The W_Zr defect in monoclinic ZrO2 (P21/c) (1 in 8) was studied in SCAN (remark: doubtful: differences from other cells or methods may come from unequal k-meshes, smearings or other settings), where its maximum local spin moment equals 1.450 Bohr magnetons.
Ag2Cu5 (R-3m) was studied in r2SCAN+SOC (remark: doubtful: it includes the strain energy of another functional's geometry), where its formation energy per atom equals 0.11 eV per atom.
Within r²SCAN, the (1 1 0) face of YAgCu (I4mm) (7.5 Å film) is found to have an electron work function of 3.50 eV.
Within r²SCAN, MnHfAs2 (P-3m1) is found to have an elastic tensor component C13 of 54.04 GPa, an elastic tensor component C33 of 149.4 GPa, an elastic tensor component C44 of 74.89 GPa, a maximum local spin moment of 4.126 Bohr magnetons and an isotropic Poisson ratio (VRH) of 0.220.
Within r²SCAN, BaCu2Ga5 (C2/m) is found to have a calculated band gap of 0.00 eV.
Within LDA, the (0 0 1) face of rock salt AmP (14.0 Å film) is found to have a density of states within about 0.2 eV of the Fermi energy of 1.569 states/eV per atom, a spin polarization around the Fermi energy of 98.59 % and a maximum local spin moment of 5.776 Bohr magnetons.
The Al_Ag defect in Ag2O3 (Fdd2) (1 in 12) was studied in DD-RSH-CAM, where its calculated maximum bandgap in the neighbourhood of the Fermi energy equals 1.615 eV and its calculated energy separation between the highest filled and lowest empty states equals 1.615 eV.
Within HSE, the (11-20) surface of Mg2HgZnTe4 (P3m1) (6.7 Å film) is found to have a calculated band gap of 2.63 eV.
The As_S defect in MnNi3S4 (P-43m) (1 in 16) was studied in r2SCAN+rVV10+SOC, where its substitutional energy equals 1.10 eV.
The (0 1 0) face of Mg2GeSiO6 (P21/c) (7.6 Å film) was studied in MS0, where its calculated band gap equals 3.21 eV.
Within r2SCAN+rVV10, the (1 1 0) face of V4Fe5Al (P4/mmm) (4.0 Å film) (remark: doubtful: it includes the strain energy of another functional's geometry) is found to have a surface energy of 2.44 J m⁻².
Within LDA, a neutral H interstitial in Hf6TiN7 (R-3) (28-atom cell) is found to have a density of states within about 0.4 eV of the Fermi energy of 0.323 states/eV per atom.
Within r²SCAN, Mo3PtSeS3Te4 (R3m) is found to have a mean atomic volume of 23.0 Å3/atom.
Within HSE, W2Nb2V3CrC6 (Pm) is found to have a calculated band gap of 0.00 eV.
LaPdNiGe2 (P4/nmm) was studied in GGA-PBEsol (remark: without LO-TO splitting), where its highest Γ-point phonon frequency equals 252 cm^-1.
Cd2HgS2Te (Imm2) was studied in r²SCAN, where its mean atomic volume equals 28.5 Å3/atom.
The (010) surface of Rb2CaBr4 (C2/m) (10.8 Å film) was studied in r²SCAN, where its surface energy equals 0.30 J m⁻².
Within sX-LDA, the (1 0 0) face of ScTaO4 (Pmn21) (7.8 Å film) is found to have an E_vac − E_CBM of 2.94 eV.
The (100) surface of Cd5S3Se2 (Immm) (7.7 Å film) was studied in r²SCAN, where its surface energy equals 0.63 J m⁻².
The (110) surface of PbO2 (I4/m) (15.9 Å film) was studied in vdW-DF, where its calculated Eg^dir equals 0.641 eV.
A neutral Al-on-Ga antisite in ScGaAl2N4 (Cmmm) (32-atom cell) was studied in DD-RSH-CAM, where its calculated maximum bandgap in the neighbourhood of the Fermi energy equals 3.832 eV and its calculated energy separation between the highest filled and lowest empty states equals 3.832 eV.
LaRh4Hg (F-43m) was studied in BEEF-vdW, where its mean atomic volume equals 18.6 Å3/atom.
Within HSE, the (1 1 0) face of Cd2SeTe (I-42d) (8.9 Å film) is found to have an E_vac − E_CBM of 3.83 eV.
A slab cut parallel to the (001) plane of Fe2Pd8Au (about 12 Å thick (on the ordered crystal's own axes), with Pt for the outermost Pd) was studied in HSE (remark: doubtful: the cells may be in different spin or electronic states, so their differences needn't come from the stated change), where its electron work function equals 4.73 eV.
A sheet of CoCl3 (C2/m) (3 layers) was studied in LDA, where its calculated Eg^dir equals 0.849 eV.
The Al_i⁰ defect in TaP (I41md) (36-atom cell, P-rich) was studied in OFR2 (remark: doubtful: it includes the strain energy of another functional's geometry), where its formation energy equals 3.47 eV.
ScNiCu (I4mm) was studied in PET-OMat-S (machine-learned potential), where its G_VRH equals 36.47 GPa, its Hill-averaged Young's modulus equals 98.62 GPa, its elastic tensor component C11 equals 129.5 GPa, its elastic tensor component C12 equals 107.0 GPa, its elastic tensor component C13 equals 90.47 GPa and its elastic tensor component C33 equals 167.4 GPa.
The Vac_P⁰ defect in CrVP2O8F2 (P-1) (28-atom cell) was studied in HSE, where its calculated maximum bandgap in the neighbourhood of the Fermi energy equals 2.163 eV, its calculated energy separation between the highest filled and lowest empty states equals 2.163 eV, its M_tot per cell equals 1 Bohr magnetons and its maximum local spin moment equals 1.110 Bohr magnetons.
Within PET-OMat-S (machine-learned potential), Cs3Rb2CuBi2 (R-3m) is found to have an elastic tensor component C44 of 2.51 GPa, a max. Γ phonon freq. (computed cell) of 176.5 cm^-1, an isotropic Poisson ratio (VRH) of 0.316, a longitudinal sound speed in the polycrystalline material of 1.917 km/s, a transverse sound velocity vt of the polycrystalline aggregate of 0.994 km/s and a Debye temperature ΘD from the average sound velocity of 92.39 K.
The (0 0 1) face of Pt8Sn (I4/mmm) (7.9 Å film) was studied in r²SCAN, where its density of states within about 0.2 eV of the Fermi energy equals 0.936 states/eV per atom.
The (1 0 0) face of ScRhCoSi2 (I-4m2) (3.8 Å film) was studied in r²SCAN, where its electron work function equals 4.58 eV.
Mg4RhCu3 (P4/mmm) was studied in HSE, where its density of states within about 0.4 eV of the Fermi energy equals 0.330 states/eV per atom.